Calculated properties

PBEsol predicts that Co₃NiSi₈ [C2/m] (under uniaxial strain of -3.6% in the [001] direction) has a volume of 12.4 Å³ per atom.
SevenNet-0 (machine-learned potential) gives ZrSiC₂ [P3m1] a volume of 13.3 Å³ per atom.
LDA gives CSi₉ [I4̄m2] a volume of 17.7 Å³ per atom.
PBE predicts that Cu2SnSiO4 [P-3m1] has a volume of 13.2 Å³ per atom.
r²SCAN predicts that Y₂ScInN₄ [Cm] (+1% equibiaxial strain in (001)) has a volume of 13.5 Å³ per atom.
PET-OMat-S (machine-learned potential) gives NbWSi4 [F222] a volume of 14.2 Å³ per atom.
LDA gives Co₃Cu₃Sb₂ [P4mm] (remark: doubtful) a volume of 12.7 Å³ per atom.
rigid-ion Morse (force field) predicts that TiSi₂O₆ [C222] (+2.4% equibiaxial strain in (100)) has a volume of 15.9 Å³ per atom.